First-principles data

PtSeTe [P3m1], -2.4% biaxial strain in the (10-10) plane by optB88-vdW => density of states N(E) averaged over approximately EF ± 0.2 eV 0.351 states/eV per atom, strain energy Es 7.917 meV atom⁻¹, average of the two in-plane principal stresses (tension taken as positive) -2.290 GPa
titanium vanadium nitride Ti₃V₂N₅ [R3̄m], under an applied pressure of 20 GPa by AM05 (remark: doubtful) => density of states N(E) averaged over approximately EF ± 0.2 eV 0.469 states/eV per atom
CeFeCoGe2 [I-4m2] by revPBE (remark: doubtful) => density of states N(E) averaged over approximately EF ± 0.2 eV 1.069 states/eV per atom
LiCdAuSn [F-43m] by WC => density of states N(E) averaged over approximately EF ± 0.2 eV 0.264 states/eV per atom, average vF 10.01 10⁵ m/s
A15 Ta₃Ge [Pm3̄n] by optB88-vdW => density of states N(E) averaged over approximately EF ± 0.2 eV 1.138 states/eV per atom
TiCrCN [P4/mmm] by LDA (remark: not the ground state) => density of states N(E) averaged over approximately EF ± 0.2 eV 0.824 states/eV per atom, average vF 2.994 10⁵ m/s, spin polarization near EF 41.18 %, max. atomic spin moment ms 1.326 μ_B
MoTaCN [Pmm2] by GGA-PBE => density of states N(E) averaged over approximately EF ± 0.2 eV 0.116 states/eV per atom
PtIrSi [F-43m] by LDA => density of states N(E) averaged over approximately EF ± 0.2 eV 0.297 states/eV per atom, average vF 10.46 10⁵ m/s
L10 AgAu [P4/mmm] by revTPSS => density of states N(E) averaged over approximately EF ± 0.2 eV 0.245 states/eV per atom, average vF 11.55 10⁵ m/s
Hf-Bi compound Hf₃Bi [P6₃/mmc] by GGA-PBEsol => density of states N(E) averaged over approximately EF ± 0.2 eV 1.220 states/eV per atom
lead niobium tin oxide Pb₂NbSnO₆ [Pmm2] by GGA-PBE => density of states N(E) averaged over approximately EF ± 0.2 eV 0.134 states/eV per atom
TiPb2TaO6 [Pmm2], on the lattice of AlPb2TaO6 by GGA-PBE => density of states N(E) averaged over approximately EF ± 0.2 eV 0.284 states/eV per atom
Sn [P6₃/mmc] by LDA (remark: doubtful) => density of states N(E) averaged over approximately EF ± 0.2 eV 0.067 states/eV per atom
Fe₂OTe [P2₁/m] by GGA-PBE => density of states N(E) averaged over approximately EF ± 0.2 eV 0.704 states/eV per atom, spin polarization near EF -72.80 %, max. atomic spin moment ms 3.156 μ_B
Fe-Co-Ni compound Fe₅CoNi₄ [C2/m] by GGA-PBE => density of states N(E) averaged over approximately EF ± 0.2 eV 0.785 states/eV per atom, spin polarization near EF -54.66 %, max. atomic spin moment ms 2.637 μ_B
tungsten molybdenum nitride WMoN₂ [P3m1], uniaxial [0001] strain of +1.5% by GGA-PBE => density of states N(E) averaged over approximately EF ± 0.2 eV 0.683 states/eV per atom, strain energy Es 3.486 meV atom⁻¹, uniaxial stress σ (positive in tension) 6.552 GPa
TaNb2P3 [P-3m1] by LDA => density of states N(E) averaged over approximately EF ± 0.2 eV 0.693 states/eV per atom
tantalum zirconium nitride Ta₃Zr₂N₅ [R3̄m] by GGA-PBEsol => density of states N(E) averaged over approximately EF ± 0.2 eV 0.394 states/eV per atom
ScSn3As4 [Pm-3m] by r²SCAN => density of states N(E) averaged over approximately EF ± 0.2 eV 0.247 states/eV per atom
tantalum tungsten nitride Ta₃W₃N₄ [P4mm] by r²SCAN => density of states N(E) averaged over approximately EF ± 0.2 eV 0.268 states/eV per atom
Al₂ZnGeO₆ [P6̄m2], under an applied pressure of 3 GPa by LDA => density of states N(E) averaged over approximately EF ± 0.2 eV 0.079 states/eV per atom
TiSSe [P-3m1] by rVV10 => density of states N(E) averaged over approximately EF ± 0.2 eV 0.258 states/eV per atom
PdCdSi [Fmmm], at 1.5 GPa by GGA-PBE => density of states N(E) averaged over approximately EF ± 0.2 eV 0.330 states/eV per atom
hafnium telluride HfTe₂, 2D slab by GGA-PBE => density of states N(E) averaged over approximately EF ± 0.2 eV 0.238 states/eV per atom, average in-plane Young's modulus Y2D 43.05 N/m